DFT results

NbVMo3 in C2/c, Fe substituting for Mo (next to 7 Mo, 6 Nb and 1 V), 1 in 18
functional: DFT-r2SCAN
lattice constant a: 4.426 Å
cell parameter along the b axis: 15.65 Å
lattice constant c: 4.431 Å
average nearest-neighbor distance at the 14-coordinate dopant site: 2.890 Å
change in cell volume per atom: -1.139 %